Calculated properties

wurtzite CdO, type: rock salt by the RPA on a second structure type (on r2SCAN's orbitals) => ΔE<sub>RPA</sub> (rock salt − this phase) -68 meV atom⁻¹
lithium chloride (LiCl) (No. 186), type: rock salt by the RPA on a second structure type (on r2SCAN's orbitals) => ΔE<sub>RPA</sub> (rock salt − this phase) -5 meV atom⁻¹
LiAt (P63mc) by the RPA on a second structure type (on r2SCAN's orbitals) => ΔE<sub>RPA</sub> (rock salt − this phase) 1 meV atom⁻¹, unsigned energy difference vs. the rock salt polymorph (RPA) 1 meV atom⁻¹